Computed values

- Ti2Ru3Bi2 [R3m]: PET-MAD-S 1.6 (machine-learned potential) B0 168 GPa
- Y3ZnAlIn [I4/mmm]: DFT-r2SCAN atomic volume 24.2 Å³ per atom